{"compound": "MoPd₂ intermetallic", "space_group": "No. 139", "method": "r2SCAN", "a-axis lattice constant [Å]": 2.742, "lattice constant c [Å]": 11.92, "ρ [g/cc]": 11.45, "average nearest-neighbor distance ⟨dNN⟩ [Å]": 2.741, "mean interatomic distance between palladium and its 12 nearest neighbouring atoms [Å]": 2.776}
{"compound": "HfZrTi₂N₄ (hafnium zirconium titanium nitride)", "space_group": "No. 10", "method": "r2SCAN", "a-axis lattice constant [Å]": 5.367, "lattice constant b [Å]": 3.127, "lattice constant c [Å]": 5.418, "ρ [g/cc]": 8.172, "average nearest-neighbor distance ⟨dNN⟩ [Å]": 2.180, "β angle of the conventional unit cell [°]": 109.6}
{"compound": "NaAgCdSe₂ (sodium silver cadmium selenide)", "space_group": "No. 156", "method": "r2SCAN", "a-axis lattice constant [Å]": 4.381, "lattice constant c [Å]": 7.255, "ρ [g/cc]": 5.525, "average nearest-neighbor distance ⟨dNN⟩ [Å]": 2.744, "mean interatomic distance between selenium and its 7 nearest neighbouring atoms [Å]": 2.880}
{"compound": "TiV2MoN2", "space_group": "Imm2", "method": "r2SCAN", "a-axis lattice constant [Å]": 4.082, "lattice constant b [Å]": 4.212, "lattice constant c [Å]": 7.828, "ρ [g/cc]": 6.755, "average nearest-neighbor distance ⟨dNN⟩ [Å]": 2.023, "mean interatomic distance between titanium and its 3 nearest neighbouring atoms [Å]": 2.037}
{"compound": "Ir₂In₃ intermetallic", "space_group": "No. 164", "method": "r2SCAN", "a-axis lattice constant [Å]": 4.510, "lattice constant c [Å]": 5.516, "ρ [g/cc]": 12.46, "average nearest-neighbor distance ⟨dNN⟩ [Å]": 2.725, "mean interatomic distance between indium and its 6 nearest neighbouring atoms [Å]": 2.810}
{"compound": "A15 Nb3Si", "space_group": "Pm-3n", "experiment": "a = 5.12 Å (A15, metastable, made by explosive compression); Nb3Si (Ti3P type, P42/n): density 7.53 g/cm³", "method": "r2SCAN", "a-axis lattice constant [Å]": 5.095, "ρ [g/cc]": 7.703, "average nearest-neighbor distance ⟨dNN⟩ [Å]": 2.623, "mean interatomic distance between niobium and its 14 nearest neighbouring atoms [Å]": 2.961}
{"compound": "A15 niobium-germanium", "experiment": "a = 5.15 Å (A15), density 8.47 g/cm³ (β-W type, X-ray density)", "method": "r2SCAN", "a-axis lattice constant [Å]": 5.147, "ρ [g/cc]": 8.556, "average nearest-neighbor distance ⟨dNN⟩ [Å]": 2.650, "mean interatomic distance between germanium and its 12 nearest neighbouring atoms [Å]": 2.877}
{"compound": "MgLa₂N₂ (magnesium lanthanum nitride)", "space_group": "No. 139", "method": "r2SCAN", "a-axis lattice constant [Å]": 3.759, "lattice constant c [Å]": 13.75, "ρ [g/cc]": 5.641, "average nearest-neighbor distance ⟨dNN⟩ [Å]": 2.319, "mean interatomic distance between nitrogen and its 6 nearest neighbouring atoms [Å]": 2.554}
{"compound": "RuCoCuAl intermetallic", "space_group": "No. 99", "method": "PBEsol", "a-axis lattice constant [Å]": 2.914, "lattice constant c [Å]": 5.678, "ρ [g/cc]": 8.629, "average nearest-neighbor distance ⟨dNN⟩ [Å]": 2.475, "mean interatomic distance between aluminum and its 14 nearest neighbouring atoms [Å]": 2.673}
{"compound": "GdAl₂ intermetallic", "space_group": "No. 191", "experiment": "GdAl2 (Fd-3m): density 5.689 g/cm³ (X-ray density)", "method": "PBEsol", "a-axis lattice constant [Å]": 4.540, "lattice constant c [Å]": 3.494, "ρ [g/cc]": 5.623, "average nearest-neighbor distance ⟨dNN⟩ [Å]": 2.797, "mean interatomic distance between aluminum and its 3 nearest neighbouring atoms [Å]": 2.621}
{"compound": "CaMgSbI", "system": "sheet, two layers, parallel, I over Sb", "method": "HSE06+D3", "a-axis lattice constant [Å]": 4.606, "average nearest-neighbor distance ⟨dNN⟩ [Å]": 2.988, "thickness excluding van der Waals radii [Å]": 25.47, "vertical separation of the two layer centers [Å]": 14.47}
{"compound": "La₂ZrTiSi₂ (lanthanum zirconium titanium silicide)", "space_group": "No. 115", "method": "r2SCAN", "a-axis lattice constant [Å]": 4.235, "lattice constant c [Å]": 8.009, "ρ [g/cc]": 5.468, "average nearest-neighbor distance ⟨dNN⟩ [Å]": 2.901, "mean interatomic distance between silicon and its 4 nearest neighbouring atoms [Å]": 2.764}
{"compound": "A-type gadolinium oxide", "experiment": "Gd2O3 (cubic, Ia-3): density 7.41 g/cm³", "method": "PBEsol", "a-axis lattice constant [Å]": 3.705, "lattice constant c [Å]": 5.834, "ρ [g/cc]": 8.676, "average nearest-neighbor distance ⟨dNN⟩ [Å]": 2.299, "mean interatomic distance between gadolinium and its 7 nearest neighbouring atoms [Å]": 2.393}
{"compound": "WSTe", "system": "freestanding sheet, two layers, turned 180°, S over Te", "method": "r2SCAN+D3(BJ)", "a-axis lattice constant [Å]": 3.346, "average nearest-neighbor distance ⟨dNN⟩ [Å]": 2.522, "thickness excluding van der Waals radii [Å]": 10.59, "vertical separation of the two layer centers [Å]": 7.219}
{"compound": "Ni3GaTe2", "system": "sheet, two layers, turned 180°, Te over Ga", "method": "r2SCAN+D3(BJ)", "a-axis lattice constant [Å]": 3.931, "average nearest-neighbor distance ⟨dNN⟩ [Å]": 2.444, "thickness excluding van der Waals radii [Å]": 13.06, "vertical separation of the two layer centers [Å]": 8.054}
{"compound": "BaBiN₃ (barium bismuth nitride)", "space_group": "No. 221", "method": "r2SCAN", "a-axis lattice constant [Å]": 4.378, "ρ [g/cc]": 7.686, "average nearest-neighbor distance ⟨dNN⟩ [Å]": 2.370, "mean interatomic distance between bismuth and its 6 nearest neighbouring atoms [Å]": 2.189}